When the exchange reaction TiI4(g) + SiH(CH3)3(g) → TiHI3(g) + SiI(CH3)3(g) is calculated with transition-state theory with Eckart tunneling on ωB97M-V//ωB97X-D3(BJ) (remark: not checked against measurements), the log10 of the high-pressure-limit rate constant (cm³ molecule⁻¹ s⁻¹) at 100 °C is -27.2, the log10 of the high-pressure-limit rate constant (cm³ molecule⁻¹ s⁻¹) at 200 °C is -24.5, the log10 of the high-pressure-limit rate constant (cm³ molecule⁻¹ s⁻¹) at 300 °C is -22.8 and the log10 of the high-pressure-limit rate constant (cm³ molecule⁻¹ s⁻¹) at 400 °C is -21.6.
We ran transition-state theory with Eckart tunneling on PBE0-D3(BJ)//ωB97X-D3(BJ) on the exchange reaction RhCl(PF3)2(g) + Al(CH3)3(g) → Rh(CH3)(PF3)2(g) + Al(CH3)2Cl(g) (remark: not checked against measurements; in ωB97M-V at 300 °C it's limited by collisions, so only an upper bound; overstated, as the saddle lies below the reactants; the pair may be trapped as a complex) and found that its log10 of the high-pressure-limit rate constant (cm³ molecule⁻¹ s⁻¹) at 100 °C is -9.5, its log10 of the high-pressure-limit rate constant (cm³ molecule⁻¹ s⁻¹) at 200 °C is -9.5, its log10 of the high-pressure-limit rate constant (cm³ molecule⁻¹ s⁻¹) at 300 °C is -9.4 and its log10 of the high-pressure-limit rate constant (cm³ molecule⁻¹ s⁻¹) at 400 °C is -9.4.
When the gas-phase oxidative addition MoCp2 + CH4 → MoH(CH3)Cp2 is calculated with transition-state theory with Eckart tunneling on PBE0-D3(BJ)//ωB97X-D3(BJ) (remark: the same calculation in ωB97M-V missed its lab check on rates; needs a change of spin, so may be far slower; may be far slower at low pressure), the log10 of the high-pressure rate constant k_∞ (cm³ molecule⁻¹ s⁻¹) on the singlet potential energy surface at T = 100 °C is -22.3, the log10 of the high-pressure rate constant k_∞ (cm³ molecule⁻¹ s⁻¹) on the singlet potential energy surface at T = 200 °C is -20.6, the log10 of the high-pressure rate constant k_∞ (cm³ molecule⁻¹ s⁻¹) on the singlet potential energy surface at T = 300 °C is -19.4 and the log10 of the high-pressure rate constant k_∞ (cm³ molecule⁻¹ s⁻¹) on the singlet potential energy surface at T = 400 °C is -18.5.
We ran transition-state theory with Eckart tunneling on ωB97M-V//ωB97X-D3(BJ) on the exchange reaction MoF6(g) + Al(CH3)2Cl(g) → MoClF5(g) + Al(CH3)2F(g) (remark: not checked against measurements) and found that its log10 of the high-pressure-limit rate constant (cm³ molecule⁻¹ s⁻¹) at 100 °C is -17.1, its log10 of the high-pressure-limit rate constant (cm³ molecule⁻¹ s⁻¹) at 200 °C is -16.6, its log10 of the high-pressure-limit rate constant (cm³ molecule⁻¹ s⁻¹) at 300 °C is -16.2 and its log10 of the high-pressure-limit rate constant (cm³ molecule⁻¹ s⁻¹) at 400 °C is -15.9.
We ran transition-state theory with Eckart tunneling on PW6B95-D3(BJ)//ωB97X-D3(BJ) on the gas-phase silylation ScCp2Cl + SiH4 → Sc(SiH3)Cp2 + HCl (remark: not checked against measurements) and found that its log10 of the high-pressure-limit rate constant (cm³ molecule⁻¹ s⁻¹) at 100 °C is -36.6, its log10 of the high-pressure-limit rate constant (cm³ molecule⁻¹ s⁻¹) at 200 °C is -30.9, its log10 of the high-pressure-limit rate constant (cm³ molecule⁻¹ s⁻¹) at 300 °C is -27.5 and its log10 of the high-pressure-limit rate constant (cm³ molecule⁻¹ s⁻¹) at 400 °C is -25.2.
When the gas-phase reaction CoCp(CO)2 + SiCl(OSiH3)3 → CoCl(CO)2 + Si(OSiH3)3(cyclo[CHCHCHCHCH]) (second reactant: a molecular model of a chloride; surface modeled: silica) is calculated with transition-state theory with Eckart tunneling on ωB97M-V//ωB97X-D3(BJ) (remark: not checked against measurements; needs a change of spin, so may be far slower), the log10 of the high-pressure rate constant k_∞ (cm³ molecule⁻¹ s⁻¹) on the triplet potential energy surface at T = 100 °C is -34.6, the log10 of the high-pressure rate constant k_∞ (cm³ molecule⁻¹ s⁻¹) on the triplet potential energy surface at T = 200 °C is -30.7, the log10 of the high-pressure rate constant k_∞ (cm³ molecule⁻¹ s⁻¹) on the triplet potential energy surface at T = 300 °C is -28.2 and the log10 of the high-pressure rate constant k_∞ (cm³ molecule⁻¹ s⁻¹) on the triplet potential energy surface at T = 400 °C is -26.3.
When the gas-phase reaction Si(CH3)2(N(CH3)2)2 + cyclo[NHSiH2NHSiH2] → Si(CH3)2(N(CH3)2)(NHSiH2NHSiH2N(CH3)2) (second reactant: a molecular model of a silazane ring of two Si; surface modeled: silicon nitride) is calculated with transition-state theory with Eckart tunneling on ωB97M-V//ωB97X-D3(BJ) (remark: not checked against measurements; a structure keeps a stray imaginary mode), the log10 of the high-pressure-limit rate constant (cm³ molecule⁻¹ s⁻¹) at 100 °C is -23.7, the log10 of the high-pressure-limit rate constant (cm³ molecule⁻¹ s⁻¹) at 200 °C is -22.3, the log10 of the high-pressure-limit rate constant (cm³ molecule⁻¹ s⁻¹) at 300 °C is -21.3 and the log10 of the high-pressure-limit rate constant (cm³ molecule⁻¹ s⁻¹) at 400 °C is -20.6.
When the gas-phase reaction Ru(tmm)(CO)2 + Si(OH)(CH3)(OSiH3)2 → RuH(OSi(CH3)(OSiH3)2)(tmm)(CO)2 (second reactant: a molecular model of a silanol beside a methyl; surface modeled: a low-k organosilicate; tmm: trimethylenemethane) is calculated with transition-state theory with Eckart tunneling on PW6B95-D3(BJ)//ωB97X-D3(BJ) (remark: not checked against measurements; in ωB97M-V at 300 °C it's limited by the product's own Gibbs energy, so only an upper bound; the pair has a much lower bound form, so the molecule may stay on the site instead; a species has a lower, rearranged form; needs a change of spin, so may be far slower; a species is a high-lying triplet, not what would really form), the log10 of the high-pressure rate constant k_∞ (cm³ molecule⁻¹ s⁻¹) on the singlet potential energy surface at T = 100 °C is -36.5, the log10 of the high-pressure rate constant k_∞ (cm³ molecule⁻¹ s⁻¹) on the singlet potential energy surface at T = 200 °C is -32.0, the log10 of the high-pressure rate constant k_∞ (cm³ molecule⁻¹ s⁻¹) on the singlet potential energy surface at T = 300 °C is -29.0 and the log10 of the high-pressure rate constant k_∞ (cm³ molecule⁻¹ s⁻¹) on the singlet potential energy surface at T = 400 °C is -26.8.
When Ru(dmbd)(CO)2(g) + H2O(g) → RuH(dmbd)(OH)(CO)2(g) (oxidative addition) (dmbd: 2,3-dimethylbutadiene) is calculated with transition-state theory with Eckart tunneling on PBE0-D3(BJ)//ωB97X-D3(BJ) (remark: the same calculation in ωB97M-V missed its lab check on rates; part of the path wasn't followed, so the barrier may be higher; may be far slower at low pressure), the log10 of the high-pressure-limit rate constant (cm³ molecule⁻¹ s⁻¹) at 100 °C is -27.8, the log10 of the high-pressure-limit rate constant (cm³ molecule⁻¹ s⁻¹) at 200 °C is -24.9, the log10 of the high-pressure-limit rate constant (cm³ molecule⁻¹ s⁻¹) at 300 °C is -22.9 and the log10 of the high-pressure-limit rate constant (cm³ molecule⁻¹ s⁻¹) at 400 °C is -21.5.
We ran transition-state theory with Eckart tunneling on PBE0-D3(BJ)//ωB97X-D3(BJ) on the gas-phase oxidative addition Ir(C2H4)Cp + CH3CH2I → Ir(C2H4)(C2H5)CpI (remark: the same calculation in ωB97M-V missed its lab check on rates; may be far slower at low pressure; backside and radical paths weren't searched) and found that its log10 of the high-pressure-limit rate constant (cm³ molecule⁻¹ s⁻¹) at 100 °C is -16.3, its log10 of the high-pressure-limit rate constant (cm³ molecule⁻¹ s⁻¹) at 200 °C is -16.1, its log10 of the high-pressure-limit rate constant (cm³ molecule⁻¹ s⁻¹) at 300 °C is -15.9 and its log10 of the high-pressure-limit rate constant (cm³ molecule⁻¹ s⁻¹) at 400 °C is -15.8.
When the gas-phase reaction Hf(CH3O)3Cp + SiH(NH2)3 → HfH(CH3O)2Cp + Si(NH2)3(OCH3) (second reactant: a molecular model of a hydride on nitride; surface modeled: silicon nitride) is calculated with transition-state theory with Eckart tunneling on ωB97M-V//ωB97X-D3(BJ) (remark: not checked against measurements; another of the model's groups binds in the highest saddle, which may lie too low; overstated, as the saddle lies below the reactants), the log10 of the high-pressure-limit rate constant (cm³ molecule⁻¹ s⁻¹) at 100 °C is -17.4, the log10 of the high-pressure-limit rate constant (cm³ molecule⁻¹ s⁻¹) at 200 °C is -17.4, the log10 of the high-pressure-limit rate constant (cm³ molecule⁻¹ s⁻¹) at 300 °C is -17.4 and the log10 of the high-pressure-limit rate constant (cm³ molecule⁻¹ s⁻¹) at 400 °C is -17.3.
We ran transition-state theory with Eckart tunneling on ωB97M-V//ωB97X-D3(BJ) on the gas-phase reaction HfI4 + Si(OH)3(Si(OH)3) → Hf(Si(OH)3)I3 + SiI(OH)3 (second reactant: a molecular model of an oxygen vacancy, which is an Si-Si bond; surface modeled: silica) (remark: not checked against measurements; the pair has a much lower bound form, so the molecule may stay on the site instead; another of the model's groups binds in the highest saddle, which may lie too low) and found that its log10 of the high-pressure-limit rate constant (cm³ molecule⁻¹ s⁻¹) at 100 °C is -23.2, its log10 of the high-pressure-limit rate constant (cm³ molecule⁻¹ s⁻¹) at 200 °C is -21.8, its log10 of the high-pressure-limit rate constant (cm³ molecule⁻¹ s⁻¹) at 300 °C is -20.8 and its log10 of the high-pressure-limit rate constant (cm³ molecule⁻¹ s⁻¹) at 400 °C is -20.1.